Simulation summary

| compound | functional | remark | result |
|---|---|---|---|
| cadmium fluoride (111) grown on cubic zinc sulfide (111)A, lattice match 2 | r2SCAN+rVV10 | - | work of separation 0.860 J m⁻²; shortest interatomic distance across the interface 2.09 Å; dipole potential step across the interface 0.0544 eV |
| tantalum diantimonide (101̄) grown on SrGd₂O₄(001) | r2SCAN+rVV10 | this method failed a lab check: work of separation | work of separation 0.729 J m⁻² |
| copper(I) chloride (110) grown on yttrium scandate (100) | r2SCAN+rVV10 | - | work of separation 1.06 J m⁻²; shortest interatomic distance across the interface 1.84 Å; dipole potential step across the interface 1.07 eV |
| interface between iridium(001) and lanthanum aluminate (112̄0) | r2SCAN+rVV10 | this method failed a lab check: a work of adhesion's change between two substrates | work of separation 1.77 J m⁻²; interfacial work of adhesion (bounded above by 2γ of the metal) 1.77 J m⁻²; Young–Dupré contact angle 120 ° |
| magnesium oxide (100) grown on SrCuAs(101̄0) | r2SCAN+rVV10 | - | work of separation 0.621 J m⁻²; shortest interatomic distance across the interface 2.04 Å; dipole potential step across the interface -0.985 eV |
| platinum(100) grown on titanium aluminide (110), lattice match 3 | r2SCAN+rVV10 | - | work of separation 6.38 J m⁻²; shortest interatomic distance across the interface 2.58 Å; contact potential 1.59 eV |
| monoclinic hafnium oxide (101̄) grown on zirconium(IV) nitride (100) | r2SCAN+rVV10 | - | work of separation 2.22 J m⁻²; shortest interatomic distance across the interface 2.08 Å; dipole potential step across the interface -0.101 eV |
| cubic zinc sulfide (111)A grown on tellurium dioxide (110) | r2SCAN+rVV10 | - | work of separation 0.959 J m⁻²; shortest interatomic distance across the interface 1.90 Å; dipole potential step across the interface -0.0591 eV |
| calcium sulfate (010) grown on polar orthorhombic zirconia(100) | r2SCAN+rVV10 | - | work of separation 0.811 J m⁻²; shortest interatomic distance across the interface 2.36 Å; dipole potential step across the interface -0.564 eV |
| sodium chloride (100) grown on cubic cadmium selenide (100) | r2SCAN+rVV10 | - | work of separation 0.267 J m⁻²; shortest interatomic distance across the interface 2.82 Å; dipole potential step across the interface -0.492 eV |
| Nb₃Pt(100) grown on calcium oxide (100) | r2SCAN+rVV10 | this method failed a lab check: work of separation | work of separation 1.60 J m⁻² |
| R-3c Al2O3(01-12) on Pmc21 ScAlN2(010) [wurtzite (10-10)] | r2SCAN+rVV10 | - | work of separation 2.33 J m⁻²; shortest interatomic distance across the interface 2.04 Å; dipole potential step across the interface 1.69 eV |
| lanthanum oxyfluoride (100) grown on copper indium sulfide (110) | r2SCAN+rVV10 | - | work of separation 1.22 J m⁻²; shortest interatomic distance across the interface 2.01 Å; dipole potential step across the interface -2.67 eV |
| titanium carbide (100) grown on LiPb(101̄1) | r2SCAN+rVV10 | - | work of separation 1.36 J m⁻²; shortest interatomic distance across the interface 2.09 Å; contact potential 1.89 eV |
| potassium chloride (110) grown on orthorhombic calcium stannate (100) | r2SCAN+rVV10 | - | work of separation 0.605 J m⁻²; shortest interatomic distance across the interface 2.61 Å; dipole potential step across the interface -0.462 eV |
| palladium(100) grown on hexagonal niobium nitride (101̄2), lattice match 2 | r2SCAN+rVV10 | - | work of separation 4.60 J m⁻²; shortest interatomic distance across the interface 2.51 Å; contact potential 1.12 eV |